Simulation summary

Ta$_3$Ni$_3$B$_2$P (P$\bar{6}$2m)
functional: PBE
density ρ: 12.08 g/cc
signed distance to the hull of all other phases (positive above): 48 meV per atom
E$_{coh}$ per atom: 6.70 eV atom⁻¹
total density of states (TDOS) at E$_F$: 0.51 per eV per atom